ordered Hf$_{0.5}$Zr$_{0.5}$STe in P2/m, monoclinic, free-standing 2D crystal, 3-layer by r2SCAN+rVV10 -> calculated band gap E$_g$ 0.00 eV
Al$_3$Ca$_4$Si in Pmm2, orthorhombic by r2SCAN-L -> D(E) averaged from about 0.4 eV below to about 0.4 eV above E$_F$ 0.581 states/eV per atom
GaIr$_2$Ti in P4/mmm, tetragonal, neutral titanium-on-iridium antisite defect, supercell size: 32 atoms by DFT-LDA -> D(E) averaged from about 0.4 eV below to about 0.4 eV above E$_F$ 0.564 states/eV per atom
Co$_4$Ga$_3$Mg in R$\bar{3}$m, rhombohedral by PET-OMat-S (machine-learned potential) -> heat of formation -0.23 eV/atom
HfNW(11$\bar{2}$0) surface in P3m1, trigonal, 7.8 Å thick by HSE12s+SOC -> WF 3.26 eV
Ca$_5$P$_8$ in C2/m, monoclinic, potassium on the calcium site (site 1 of 3), 1-in-10 replacement by r2SCAN+rVV10 -> calculated largest eigenvalue gap in the neighborhood of the Fermi level 1.421 eV, calculated E$_{LUMO}$ − E$_{HOMO}$ 0.000 eV
LiBaNb2O6 in P4/mmm by MS0 -> D(E) averaged from about 0.4 eV below to about 0.4 eV above E$_F$ 0.176 states/eV per atom
Cs$_5$F$_4$H(110) surface in I4/m, tetragonal, 13.4 Å thick by HSE12s -> calculated band gap E$_g$ 3.20 eV
CaSnN2 in R-3m by r²SCAN -> a-axis lattice constant 3.314 Å, c 16.57 Å
Ni$_2$Si(010) surface in Pmmn, orthorhombic, 7.5 Å thick by HSE (remark: doubtful: it includes the strain energy of another functional's geometry) -> surface energy per unit area 2.08 J/m²
Al$_4$CdSSb$_4$(11$\bar{2}$0) surface in R3m, rhombohedral, 8.7 Å thick by HSE -> IP 5.45 eV
TiW2AgAl5 in Fmm2, (010) surface, 6.7 Å film by r2SCAN+rVV10 -> calculated band gap E$_g$ 0.00 eV
Ca2Pd2Bi in C2/c, (010) surface, 5.6 Å film by MACE-MPA-0 (machine-learned potential) -> surface energy per unit area 0.64 J/m²
Br$_2$ClZr in Cmcm, orthorhombic by r2SCAN+rVV10 (remark: doubtful: the cell's symmetry or starting geometry may have kept it from a lower structure) -> calculated band gap E$_g$ 0.00 eV
TiIn3 in I4/mmm, (100) surface, 4.2 Å film by GGA-PBEsol (remark: doubtful) -> D(E) averaged from about 0.2 eV below to about 0.2 eV above E$_F$ 1.055 states/eV per atom
PdCoNiAuIn6 in Pm by PET-OMat-S (machine-learned potential) -> heat of formation -0.17 eV/atom
Bi2S2Te in R-3m, sheet, 2 layers by HSE06+D3 -> calculated band gap E$_g$ 1.88 eV
Br$_6$Cs$_2$U in Fm$\bar{3}$m, cubic, tantalum on the uranium site, 1-in-4 replacement by HSE -> calculated E$_{LUMO}$ − E$_{HOMO}$ 1.484 eV, total magnetic moment per cell 7 Bohr magnetons, maximum local spin moment 2.077 Bohr magnetons
Pd$_6$Pt$_2$V in Fmmm, orthorhombic, neutral platinum vacancy, 27-atom host supercell, chemical potentials taken from the elemental phases by BEEF-vdW (remark: doubtful: it includes the strain energy of another functional's geometry) -> formation enthalpy 0.93 eV
AgCoCuNi in Pmm2, orthorhombic by r2SCAN+rVV10 -> D(E) averaged from about 0.4 eV below to about 0.4 eV above E$_F$ 0.691 states/eV per atom, spin polarization around the Fermi energy -56.86 %, maximum local spin moment 2.078 Bohr magnetons
Al$_3$AsSb$_2$(100) surface in I$\bar{4}$m2, tetragonal, 4.3 Å thick by HISS -> IP 5.81 eV
Nb$_3$Ta$_4$V in P4/mmm, tetragonal, neutral niobium-on-vanadium antisite defect, supercell size: 32 atoms by v2-sregTM -> D(E) averaged from about 0.4 eV below to about 0.4 eV above E$_F$ 1.410 states/eV per atom
AlFe$_4$Hf$_5$ in P4/mmm, tetragonal by GGA-PBEsol -> net magnetic moment μ 0.10 μB per atom
Ti2Pd3 in Cmcm, (010) surface, 7.0 Å film by optPBE-vdW -> WF 4.49 eV